Calculated properties

Task: estimate the DD-PBE0 on HSE06 geometries result for the Cu_Zn–Li_Zn complex in wurtzite zinc monoxide (charge 0, spin 1, about Cs symmetry, nucleus: Zn with 4 O at 1.96 to 2.01 Å, 3.3 Å from the atom with the most spin, mean of 2 alike) (remark: the isotropic part lacks core polarization).
Answer: ⁶⁷Zn isotropic hyperfine interaction A_iso -2.91 MHz and axial hyperfine parameter b(⁶⁷Zn) (where A∥ = a + 2b) -0.27 MHz